compound; space group; functional; remark; result
Co2CrTe4; C2/m; r2SCAN meta-GGA; -; "shear modulus 39 GPa; Young's modulus E 97 GPa"
Fe2Ni5Si; P4/mmm; r2SCAN meta-GGA; -; "crystal density 8.30 g/cm³; ΔE vs. competing phases 33 meV per atom; crystal binding energy relative to isolated atoms 4.90 eV/atom; density of states at the Fermi level 0.55 per eV per atom"
Cu13Se16Ti5; Fmm2; r2SCAN+rVV10; the magnetic order is undecided; "site magnetic moment (max.) 0.75 Bohr magnetons; magnetic polarization J 0.02 T; lowest energy among non-FM spin configurations, referenced to FM 0.0 meV per magnetic atom"
MnTe4Zn3; P-43m; r2SCAN+rVV10; -; "crystal density 5.47 g/cm³; ΔE vs. competing phases 15 meV per atom; crystal binding energy relative to isolated atoms 2.84 eV/atom"